r²SCAN-D4/SMD//B3LYP-D4 with 12 explicit outer waters run on reaction [Cr(C6H6O7)(H2O)4]⁺ ⇌ [Cr(C6H5O7)(H2O)3] + H2O + H⁺ in aqueous solution, ligand, in any protonation state: citrate (remark: the same calculation in ωB97M-V/SMD missed its lab check; the method's mean absolute error on like measurements is 2.6 log units) finished: pKa at 25 °C = -1.4
r²SCAN-D4/SMD//B3LYP-D4 with 12 explicit outer waters run on [GeF(H2O)2]⁺(aq) = [GeF(OH)(H2O)](aq) + H⁺(aq) (remark: the same calculation in ωB97M-V/SMD missed its lab check; the method's mean absolute error on like measurements is 2.6 log units) finished: pKa at 25 °C = -1.1
r²SCAN-D4/SMD//B3LYP-D4 with no outer waters and a literature proton hydration energy run on the aqueous equilibrium [Ce(NO3)(H2O)8]³⁺ ⇌ [Ce(NO3)(OH)(H2O)6]²⁺ + H2O + H⁺, ligand, in any protonation state: nitrate (remark: the same calculation in ωB97M-V/SMD missed its lab check; the method's mean absolute error on like measurements is 4.0 log units) finished: pKa at 25 °C = -11.4
ωB97M-V/C-PCM//B3LYP-D4 with no outer waters and a literature proton hydration energy run on reaction [Co(C2H6O7P2)(H2O)4]⁺ ⇌ [Co(C2H5O7P2)(H2O)3] + H2O + H⁺ in aqueous solution, ligand, in any protonation state: 1-hydroxyethane-1,1-diphosphonate (remark: the same calculation in ωB97M-V/SMD missed its lab check; a ligand is largely a radical, so the oxidation state is only formal) finished: pKa at 25 °C = -7.4
LC-ωPBE-D3(BJ)/SMD//B3LYP-D4 with no outer waters and a literature proton hydration energy run on the aqueous equilibrium [Zr(C2O4)(H2O)6]²⁺ ⇌ [Zr(C2O4)(OH)(H2O)4]⁺ + H2O + H⁺, ligand, in any protonation state: oxalate (remark: the same calculation in ωB97M-V/SMD missed its lab check; the method's mean absolute error on like measurements is 4.1 log units) finished: pKa at 25 °C = -4.1
LC-ωPBE-D3(BJ)/SMD//B3LYP-D4 with no outer waters and a literature proton hydration energy run on [Au(C2H3N3)(H2O)]⁺(aq) = [Au(C2H3N3)(OH)](aq) + H⁺(aq), ligand, in any protonation state: 1,2,4-triazole (remark: the same calculation in ωB97M-V/SMD missed its lab check; the method's mean absolute error on like measurements is 4.1 log units) finished: pKa at 25 °C = 6.2
ωB97M-V/SMD//B3LYP-D4 with no outer waters and a literature proton hydration energy run on reaction [Sc(C2H5NO2)(OH)(H2O)4]²⁺ ⇌ [Sc(C2H4NO2)(OH)(H2O)4]⁺ + H⁺ in aqueous solution, ligand, in any protonation state: glycinate (remark: this method missed its lab check; the method's mean absolute error on like measurements is 4.1 log units) finished: pKa at 25 °C = 2.2, standard Gibbs energy of reaction at 25 °C = 12.7 kJ/mol
LC-ωPBE-D3(BJ)/SMD//B3LYP-D4 with no outer waters and a literature proton hydration energy run on the aqueous equilibrium [Sc(C5H7O2)(H2O)5]²⁺ ⇌ [Sc(C5H7O2)(OH)(H2O)3]⁺ + H2O + H⁺, ligand, in any protonation state: acetylacetonate (remark: the same calculation in ωB97M-V/SMD missed its lab check; the method's mean absolute error on like measurements is 4.1 log units) finished: pKa at 25 °C = 2.0
r²SCAN-D4/SMD//B3LYP-D4 with no outer waters and a literature proton hydration energy run on [Hg(HSO4)(H2O)5]⁺(aq) = [Hg(SO4)(H2O)5](aq) + H⁺(aq), ligand, in any protonation state: sulfate (remark: the same calculation in ωB97M-V/SMD missed its lab check; the method's mean absolute error on like measurements is 4.0 log units) finished: pKa at 25 °C = -2.2
r²SCAN-D4/SMD//B3LYP-D4 with 12 explicit outer waters run on the aqueous equilibrium [In(CH2N5)(CH3N5)(OH)(H2O)3]⁺ ⇌ [In(CH2N5)2(OH)(H2O)3] + H⁺, ligand, in any protonation state: 5-aminotetrazolate (remark: the same calculation in ωB97M-V/SMD missed its lab check; the method's mean absolute error on like measurements is 2.6 log units) finished: pKa at 25 °C = 6.3
PBE0-D3(BJ)/SMD//B3LYP-D4 with no outer waters and a literature proton hydration energy run on [Ru(CH3N5)2(OH)2(H2O)2]⁺(aq) = [Ru(CH2N5)(CH3N5)(OH)2(H2O)2](aq) + H⁺(aq), ligand, in any protonation state: 5-aminotetrazolate (remark: the same calculation in ωB97M-V/SMD missed its lab check; the method's mean absolute error on like measurements is 4.1 log units) finished: pKa at 25 °C = 6.9
ωB97M-V/SMD//B3LYP-D4 with 12 explicit outer waters plus a DLPNO-CCSD(T) correction found without them run on formation of [Ti(C2O4)2(OH)(H2O)]⁻ from aqueous [Ti(C2O4)2(H2O)3] with release of H2O and H⁺, ligand, in any protonation state: oxalate (remark: the same calculation in ωB97M-V/SMD missed its lab check; the method's mean absolute error on like measurements is 1.9 log units) finished: pKa at 25 °C = -2.7